Computed values

amorphous InGaZnO4, O atom (bonded to 1 In, 2 Ga and 1 Zn; 3.43 Å from the defect) at interstitial H (charge +1; as a hydroxyl; nearest metals Ga at 2.4 Å, Zn at 2.4 Å, Zn at 2.5 Å, Zn at 2.8 Å and Ga at 2.9 Å) by r²SCAN (remark: such values missed their lab check; a learned potential made the glass) -> ¹⁷O C_Q -2.55 MHz, EFG asymmetry parameter η 0.61
amorphous 2:1:2 indium-gallium-zinc oxide, O atom (bonded to 2 In, 1 Ga and 1 Zn; 2.71 Å from the defect) at an O vacancy holding one H (charge +1; as H on metal; the missing O was bonded to 2 Ga and 1 Zn; nearest metals Ga at 1.8 Å, Zn at 2.1 Å, Ga at 2.3 Å, Zn at 2.9 Å and In at 3.2 Å) by r²SCAN (remark: such values missed their lab check; a learned potential made the glass) -> ¹⁷O C_Q -2.56 MHz, EFG asymmetry parameter η 0.64
amorphous 1:1:2 indium-gallium-zinc oxide, O atom (bonded to 2 Ga and 1 Zn at 1.79 to 1.94 Å), sample 6, generated by quenching, no defect introduced by r²SCAN with semicore states (remark: such values missed their lab check; a learned potential made the glass) -> ¹⁷O C_Q 5.40 MHz
amorphous InZnO_x (In/Zn = 1/1), O atom (bonded to 3 In and 1 Zn; 3.29 Å from the defect) at an O vacancy (charge +2; the missing O was bonded to 1 In and 3 Zn; nearest metals Zn at 2.3 Å, Zn at 2.3 Å, Zn at 2.5 Å, In at 2.5 Å and Zn at 3.0 Å) by LAK on r²SCAN geometries (remark: such values missed their lab check; a learned potential made the glass) -> ¹⁷O C_Q 2.02 MHz
amorphous 1:1:4 indium-gallium-zinc oxide, O atom (bonded to 4 Zn; 3.03 Å from the defect) at an O vacancy holding two H (charge +2; as one H on metal and a hydroxyl; the missing O was bonded to 1 In and 3 Zn; nearest metals Zn at 1.9 Å, Zn at 2.0 Å, Zn at 2.4 Å, In at 2.6 Å and Ga at 3.1 Å) by HSE06 on r²SCAN geometries (remark: such values missed their lab check; a learned potential made the glass) -> ¹⁷O C_Q -1.96 MHz
amorphous In-Ga-Zn oxide (In:Ga:Zn = 1:3:6), O atom (neighbours Zn at 1.91 Å (which has 3 O), Zn at 1.96 Å (5 O), In at 2.08 Å (4 O); 2.77 Å from the defect) at an O vacancy (charge 0; the missing O was bonded to 1 In, 1 Ga and 2 Zn; nearest metals Ga at 1.7 Å, Zn at 1.7 Å, Zn at 1.9 Å, In at 2.8 Å and Ga at 3.5 Å) by LAK on r²SCAN geometries (remark: such values missed their lab check; a learned potential made the glass) -> ¹⁷O C_Q 5.37 MHz, EFG asymmetry parameter η 0.31
amorphous InZnO_x (In/Zn = 1/2), O atom (bonded to 3 Zn; 3.07 Å from the defect) at interstitial H (charge -1; as a hydroxyl; nearest metals Zn at 2.5 Å, Zn at 2.5 Å, Zn at 2.7 Å, In at 2.9 Å and Zn at 3.1 Å) by LAK on r²SCAN geometries (remark: such values missed their lab check; a learned potential made the glass; it may ionize in a larger cell; metals trap two of the electrons, and in HSE06 such forms are almost never as stable as charge +1; includes a lasting rearrangement of the glass) -> ¹⁷O C_Q 3.90 MHz
amorphous GaZnO_x (Ga/Zn = 5/1), O atom (bonded to 3 Ga; 3.92 Å from the defect) at an O vacancy holding one H (charge -1; as H on metal; the missing O was bonded to 3 Ga; nearest metals Ga at 1.5 Å, Ga at 1.7 Å, Ga at 1.9 Å, Ga at 3.3 Å and Ga at 3.5 Å) by HSE06 on r²SCAN geometries (remark: such values missed their lab check; a learned potential made the glass; metals trap two of the electrons, and in HSE06 such forms are almost never as stable as charge +1) -> ¹⁷O C_Q 6.54 MHz
amorphous 2:2:1 indium-gallium-zinc oxide, O atom (bonded to 2 In and 1 Ga; 1.49 Å from the defect) at interstitial H (charge -1; as a hydroxyl; nearest metals In at 2.5 Å, In at 2.7 Å, Ga at 2.8 Å, In at 2.8 Å and In at 2.9 Å) by LAK on r²SCAN geometries (remark: such values missed their lab check; a learned potential made the glass; metals trap two of the electrons, and in HSE06 such forms are almost never as stable as charge +1) -> ¹⁷O C_Q 3.13 MHz
amorphous 1:4:1 indium-gallium-zinc oxide, O atom (bonded to 2 In and 1 Zn at 1.97 to 2.15 Å), sample 1, generated by quenching, no defect introduced by r²SCAN with semicore states (remark: such values missed their lab check; a learned potential made the glass; the sign means little, as η is near 1) -> ¹⁷O C_Q -3.89 MHz
amorphous 1:3:2 indium-gallium-zinc oxide, O atom (bonded to 1 In, 1 Ga and 1 Zn; 2.84 Å from the defect) at interstitial H (charge +1; as a hydroxyl; nearest metals Zn at 2.4 Å, Zn at 2.5 Å, In at 2.6 Å, Zn at 2.7 Å and Zn at 3.0 Å) by r²SCAN (remark: such values missed their lab check; a learned potential made the glass; the sign means little, as η is near 1) -> ¹⁷O C_Q 4.69 MHz, EFG asymmetry parameter η 0.90
amorphous 3:1:1 indium-gallium-zinc oxide, O atom (bonded to 4 In; 3.32 Å from the defect) at an O vacancy holding one H (charge -1; as H on metal; the missing O was bonded to 2 In and 1 Ga; nearest metals Ga at 1.9 Å, In at 2.2 Å, In at 2.5 Å, In at 3.5 Å and In at 3.7 Å) by r²SCAN (remark: such values missed their lab check; a learned potential made the glass; it may ionize in a larger cell; metals trap two of the electrons, and in HSE06 such forms are almost never as stable as charge +1) -> ¹⁷O C_Q 2.65 MHz, EFG asymmetry parameter η 0.35
amorphous GaZnO_x (Ga/Zn = 2/1), O atom (bonded to 2 Ga and 2 Zn; 3.80 Å from the defect) at an O vacancy (charge 0; the missing O was bonded to 2 Ga and 2 Zn; nearest metals Ga at 1.4 Å, Ga at 1.6 Å, Zn at 2.1 Å, Zn at 2.6 Å and Ga at 3.4 Å) by r²SCAN (remark: such values missed their lab check; a learned potential made the glass; the sign means little, as η is near 1) -> ¹⁷O C_Q 2.25 MHz, EFG asymmetry parameter η 0.91
amorphous 3:2:1 indium-gallium-zinc oxide, O atom (neighbours Ga at 1.89 Å (which has 3 O), Zn at 1.93 Å (4 O), In at 2.11 Å (5 O); 3.18 Å from the defect) at an O vacancy (charge 0; the missing O was bonded to 2 In, 1 Ga and 1 Zn; nearest metals Zn at 1.7 Å, Ga at 1.7 Å, In at 2.6 Å, In at 3.0 Å and In at 3.7 Å) by HSE06 on r²SCAN geometries (remark: such values missed their lab check; a learned potential made the glass) -> ¹⁷O C_Q 5.82 MHz, EFG asymmetry parameter η 0.69
amorphous 2:3:1 indium-gallium-zinc oxide, O atom (bonded to 2 In, 1 Ga and 1 Zn; 3.45 Å from the defect) at interstitial H (charge +1; as a hydroxyl; nearest metals Ga at 2.4 Å, Zn at 2.8 Å, In at 2.8 Å, In at 3.4 Å and In at 3.5 Å) by LAK on r²SCAN geometries (remark: such values missed their lab check; a learned potential made the glass) -> ¹⁷O C_Q 3.09 MHz
amorphous 2:1:1 indium-gallium-zinc oxide, O atom (bonded to 1 In, 1 Ga and 1 Zn; 3.61 Å from the defect) at an O vacancy holding one H (charge +1; as H on metal; the missing O was bonded to 2 In and 2 Zn; nearest metals Zn at 1.8 Å, Zn at 2.0 Å, In at 2.3 Å, In at 2.6 Å and Ga at 3.4 Å) by r²SCAN (remark: such values missed their lab check; a learned potential made the glass) -> ¹⁷O C_Q 5.30 MHz, EFG asymmetry parameter η 0.52